DFT results

tetragonal Fe₃PtCo₄ in #123 by AM05 -> near-Fermi-level density of states (DOS, window half-width ≈ 0.2 eV) 0.758 states/eV per atom, spin polarisation of the electronic states near the Fermi level -57.59 %, maximum local spin moment 2.731 μB